HSE06 on r²SCAN geometries run on amorphous multicomponent oxide with In, Ga and Zn cations in a mole ratio of 2:2:1, Ga atom (bonded to 4 O; 3.94 Å from the defect) at interstitial H (charge -1; as a hydroxyl; nearest metals Zn at 2.5 Å, In at 2.6 Å, In at 2.6 Å, Zn at 2.9 Å and Ga at 3.0 Å) (remark: such values missed their lab check; a learned potential made the glass; metals trap two of the electrons, and in HSE06 such forms are almost never as stable as charge +1; includes a lasting rearrangement of the glass) finished: quadrupole interaction constant C_Q of the ⁷¹Ga nucleus = -18.5 MHz
HSE06 on r²SCAN geometries run on amorphous In-Ga-Zn oxide (In:Ga:Zn = 2:1:1), Ga atom (bonded to 4 O; 3.90 Å from the defect) at an O vacancy (charge +2; the missing O was bonded to 3 In and 1 Zn; nearest metals In at 2.1 Å, In at 2.4 Å, Zn at 2.5 Å, In at 2.8 Å and Zn at 3.1 Å) (remark: such values missed their lab check; a learned potential made the glass; includes a lasting rearrangement of the glass) finished: quadrupole interaction constant C_Q of the ⁷¹Ga nucleus = 15.4 MHz
HSE06 on r²SCAN geometries run on InGaZnO₄ in a low-density amorphous state at 4.75 g/cm³, Ga atom (bonded to 4 O; 3.88 Å from the defect) at an O vacancy (charge 0; the missing O was bonded to 2 In and 1 Ga; nearest metals Ga at 1.4 Å, In at 1.7 Å, In at 2.3 Å, Ga at 3.3 Å and Zn at 3.8 Å) (remark: such values missed their lab check; a learned potential made the glass; the sign means little, as η is near 1) finished: quadrupole interaction constant C_Q of the ⁷¹Ga nucleus = 23.3 MHz
LAK on r²SCAN geometries run on non-crystalline In-Ga oxide of metal composition In:Ga = 1:2, Ga atom (bonded to 5 O; 3.75 Å from the defect) at an O vacancy (charge +2; the missing O was bonded to 2 In and 1 Ga; nearest metals Ga at 2.1 Å, In at 2.4 Å, In at 2.7 Å, Ga at 3.0 Å and Ga at 3.4 Å) (remark: such values missed their lab check; a learned potential made the glass) finished: quadrupole interaction constant C_Q of the ⁷¹Ga nucleus = 23.3 MHz
LAK on r²SCAN geometries run on non-crystalline Ga-Zn oxide of metal composition Ga:Zn = 1:5, Ga atom (bonded to 4 O; 3.97 Å from the defect) at interstitial H (charge +1; as a hydroxyl; nearest metals Zn at 2.4 Å, Zn at 2.5 Å, Zn at 2.5 Å, Zn at 2.6 Å and Zn at 2.6 Å) (remark: such values missed their lab check; a learned potential made the glass) finished: quadrupole interaction constant C_Q of the ⁷¹Ga nucleus = -12.0 MHz
LAK on r²SCAN geometries run on amorphous In-Ga-Zn oxide (In:Ga:Zn = 3:1:2), Ga atom (bonded to 4 O; 3.80 Å from the defect) at an O vacancy holding two H (charge 0; as two H on metals; the missing O was bonded to 1 In, 1 Ga and 2 Zn; nearest metals Zn at 1.9 Å, Ga at 1.9 Å, Zn at 2.2 Å, In at 2.8 Å and Ga at 3.4 Å) (remark: such values missed their lab check; a learned potential made the glass) finished: quadrupole interaction constant C_Q of the ⁷¹Ga nucleus = 11.2 MHz
r²SCAN run on amorphous multicomponent oxide with In, Ga and Zn cations in a mole ratio of 1:3:2, Ga atom (bonded to 4 O; 2.82 Å from the defect) at interstitial H (charge -1; as H on metal; nearest metals Zn at 1.7 Å, In at 1.8 Å, Ga at 2.8 Å, In at 3.2 Å and Zn at 3.2 Å) (remark: such values missed their lab check; a learned potential made the glass; the structure isn't a minimum in HSE06; usually not the lowest form at this charge; the sign means little, as η is near 1) finished: quadrupole interaction constant C_Q of the ⁷¹Ga nucleus = -10.2 MHz, EFG asymmetry parameter η = 0.91
r²SCAN run on amorphous-phase Ga₂O₃, Ga atom (with a share of the trapped electrons; neighbours O at 1.89, 1.94 and 1.95 Å; nearest metal Ga at 2.49 Å; 1.63 Å from the defect) at an O vacancy holding one H (charge -1; as H on metal; the missing O was bonded to 3 Ga; nearest metals Ga at 1.6 Å, Ga at 1.6 Å, Ga at 2.1 Å, Ga at 3.3 Å and Ga at 3.4 Å) (remark: such values missed their lab check; a learned potential made the glass; metals trap two of the electrons, and in HSE06 such forms are almost never as stable as charge +1) finished: quadrupole interaction constant C_Q of the ⁷¹Ga nucleus = -29.0 MHz, EFG asymmetry parameter η = 0.17
r²SCAN run on non-crystalline In-Ga oxide of metal composition In:Ga = 1:5, Ga atom (bonded to 4 O at 1.80 to 1.88 Å) (the lower in coupling of 2 such), non-defective cell, melt-quench realization 1 (remark: such values missed their lab check; a learned potential made the glass) finished: quadrupole interaction constant C_Q of the ⁷¹Ga nucleus = -16.5 MHz, EFG asymmetry parameter η = 0.86
HSE06 on r²SCAN geometries run on amorphous multicomponent oxide with In, Ga and Zn cations in a mole ratio of 1:4:1, Ga atom (bonded to 5 O; to 6 O without the defect; 3.89 Å from the defect) at interstitial H (charge -1; as a hydroxyl; nearest metals Ga at 2.4 Å, Ga at 2.4 Å, Ga at 2.5 Å, In at 2.7 Å and In at 2.9 Å) (remark: such values missed their lab check; a learned potential made the glass; metals trap two of the electrons, and in HSE06 such forms are almost never as stable as charge +1; includes a lasting rearrangement of the glass) finished: quadrupole interaction constant C_Q of the ⁷¹Ga nucleus = -24.3 MHz
r²SCAN with semicore states run on non-crystalline In-Ga oxide of metal composition In:Ga = 1:1, Ga atom (bonded to 4 O at 1.82 to 1.87 Å) (the 3rd highest in coupling of 3 such), non-defective cell, melt-quench realization 4 (remark: such values missed their lab check; a learned potential made the glass) finished: quadrupole interaction constant C_Q of the ⁷¹Ga nucleus = 16.1 MHz
LAK on r²SCAN geometries run on amorphous multicomponent oxide with In, Ga and Zn cations in a mole ratio of 1:1:2, Ga atom (bonded to 5 O; 3.69 Å from the defect) at interstitial H (charge -1; as a hydroxyl; nearest metals Zn at 2.4 Å, Zn at 2.5 Å, Zn at 2.6 Å, In at 2.8 Å and Zn at 3.1 Å) (remark: such values missed their lab check; a learned potential made the glass; it may ionize in a larger cell; metals trap two of the electrons, and in HSE06 such forms are almost never as stable as charge +1) finished: quadrupole interaction constant C_Q of the ⁷¹Ga nucleus = -11.3 MHz
HSE06 on r²SCAN geometries run on amorphous multicomponent oxide with In, Ga and Zn cations in a mole ratio of 1:3:6, Ga atom (with a share of the trapped electrons; neighbours O at 1.86, 1.93 and 1.95 Å; nearest metal Ga at 2.50 Å; 1.68 Å from the defect) at an O vacancy (charge 0; the missing O was bonded to 2 Ga and 1 Zn; nearest metals Ga at 1.3 Å, Ga at 1.7 Å, Zn at 2.3 Å, Ga at 3.1 Å and Zn at 3.1 Å) (remark: such values missed their lab check; a learned potential made the glass) finished: quadrupole interaction constant C_Q of the ⁷¹Ga nucleus = -25.2 MHz, EFG asymmetry parameter η = 0.17
LAK on r²SCAN geometries run on amorphous multicomponent oxide with In, Ga and Zn cations in a mole ratio of 2:1:3, Ga atom (bonded to 4 O; 3.40 Å from the defect) at interstitial H (charge +1; as a hydroxyl; nearest metals Zn at 2.5 Å, Zn at 2.5 Å, In at 2.7 Å, Zn at 2.7 Å and In at 3.0 Å) (remark: such values missed their lab check; a learned potential made the glass; the sign means little, as η is near 1) finished: quadrupole interaction constant C_Q of the ⁷¹Ga nucleus = 16.1 MHz
r²SCAN run on amorphous Ga-Zn oxide (Ga:Zn = 1:1), Ga atom (with a share of the trapped electrons; neighbours O at 1.87, 1.94 and 2.11 Å; nearest metal Zn at 2.39 Å; 1.45 Å from the defect) at an O vacancy (charge 0; the missing O was bonded to 1 Ga and 2 Zn; nearest metals Ga at 1.4 Å, Zn at 1.6 Å, Zn at 2.2 Å, Ga at 3.1 Å and Ga at 3.5 Å) (remark: such values missed their lab check; a learned potential made the glass) finished: quadrupole interaction constant C_Q of the ⁷¹Ga nucleus = -37.7 MHz, EFG asymmetry parameter η = 0.86
HSE06 on r²SCAN geometries run on non-crystalline In-Ga oxide of metal composition In:Ga = 3:1, Ga atom (bonded to 4 O; 3.91 Å from the defect) at interstitial H (charge -1; as H on metal; nearest metals In at 1.8 Å, In at 1.9 Å, Ga at 3.1 Å, In at 3.2 Å and In at 3.4 Å) (remark: such values missed their lab check; a learned potential made the glass; usually not the lowest form at this charge; includes a lasting rearrangement of the glass) finished: quadrupole interaction constant C_Q of the ⁷¹Ga nucleus = 18.2 MHz
LAK on r²SCAN geometries run on non-crystalline Ga-Zn oxide of metal composition Ga:Zn = 2:1, Ga atom (bonded to 4 O; 3.49 Å from the defect) at an O vacancy holding one H (charge -1; as H on metal; the missing O was bonded to 3 Ga; nearest metals Ga at 1.4 Å, Ga at 1.6 Å, Ga at 2.2 Å, Ga at 3.4 Å and Zn at 3.4 Å) (remark: such values missed their lab check; a learned potential made the glass; metals trap two of the electrons, and in HSE06 such forms are almost never as stable as charge +1; the sign means little, as η is near 1) finished: quadrupole interaction constant C_Q of the ⁷¹Ga nucleus = -26.4 MHz
r²SCAN run on amorphous multicomponent oxide with In, Ga and Zn cations in a mole ratio of 4:2:3, Ga atom (bonded to 5 O; 3.56 Å from the defect) at an O vacancy holding two H (charge 0; as two H on metals; the missing O was bonded to 4 In; nearest metals In at 2.1 Å, In at 2.2 Å, In at 2.6 Å, In at 2.6 Å and In at 3.3 Å) (remark: such values missed their lab check; a learned potential made the glass) finished: quadrupole interaction constant C_Q of the ⁷¹Ga nucleus = 15.9 MHz, EFG asymmetry parameter η = 0.83
HSE06 on r²SCAN geometries run on amorphous multicomponent oxide with In, Ga and Zn cations in a mole ratio of 4:1:1, Ga atom (bonded to 4 O at 1.81 to 1.89 Å), non-defective cell, melt-quench realization 2 (remark: such values missed their lab check; a learned potential made the glass) finished: quadrupole interaction constant C_Q of the ⁷¹Ga nucleus = -13.4 MHz
r²SCAN run on amorphous multicomponent oxide with In, Ga and Zn cations in a mole ratio of 1:2:1, Ga atom (bonded to 4 O at 1.80 to 1.85 Å) (the higher in coupling of 2 such), non-defective cell, melt-quench realization 3 (remark: such values missed their lab check; a learned potential made the glass) finished: quadrupole interaction constant C_Q of the ⁷¹Ga nucleus = -9.9 MHz, EFG asymmetry parameter η = 0.72
LAK on r²SCAN geometries run on non-crystalline Ga-Zn oxide of metal composition Ga:Zn = 5:1, Ga atom (bonded to 5 O; 3.31 Å from the defect) at an O vacancy holding one H (charge -1; as H on metal; the missing O was bonded to 2 Ga and 2 Zn; nearest metals Ga at 1.4 Å, Ga at 1.7 Å, Ga at 2.1 Å, Ga at 3.0 Å and Ga at 3.6 Å) (remark: such values missed their lab check; a learned potential made the glass; metals trap two of the electrons, and in HSE06 such forms are almost never as stable as charge +1) finished: quadrupole interaction constant C_Q of the ⁷¹Ga nucleus = -31.0 MHz
LAK on r²SCAN geometries run on amorphous multicomponent oxide with In, Ga and Zn cations in a mole ratio of 3:1:1, Ga atom (bonded to 4 O; 3.25 Å from the defect) at interstitial H (charge -1; as a hydroxyl; nearest metals Zn at 2.3 Å, Zn at 2.5 Å, In at 2.5 Å, In at 2.8 Å and Ga at 3.0 Å) (remark: such values missed their lab check; a learned potential made the glass; metals trap two of the electrons, and in HSE06 such forms are almost never as stable as charge +1; includes a lasting rearrangement of the glass) finished: quadrupole interaction constant C_Q of the ⁷¹Ga nucleus = 17.6 MHz
HSE06 on r²SCAN geometries run on amorphous multicomponent oxide with In, Ga and Zn cations in a mole ratio of 2:1:2, Ga atom (neighbours O at 1.84, 1.91, 2.07 and 2.20 Å; H at 1.68 Å; nearest metal Zn at 2.91 Å; 1.68 Å from the defect) at an O vacancy holding one H (charge +1; as H on metal; the missing O was bonded to 1 In, 1 Ga and 1 Zn; nearest metals Ga at 1.8 Å, Zn at 1.9 Å, In at 2.2 Å, In at 3.5 Å and Ga at 3.5 Å) (remark: such values missed their lab check; a learned potential made the glass) finished: quadrupole interaction constant C_Q of the ⁷¹Ga nucleus = -20.8 MHz, EFG asymmetry parameter η = 0.81
r²SCAN run on amorphous multicomponent oxide with In, Ga and Zn cations in a mole ratio of 2:3:1, Ga atom (bonded to 4 O; 3.77 Å from the defect) at an O vacancy (charge 0; the missing O was bonded to 1 In and 2 Ga; nearest metals Ga at 1.4 Å, Ga at 1.7 Å, In at 2.3 Å, Ga at 3.5 Å and Zn at 3.6 Å) (remark: such values missed their lab check; a learned potential made the glass) finished: quadrupole interaction constant C_Q of the ⁷¹Ga nucleus = -8.8 MHz, EFG asymmetry parameter η = 0.65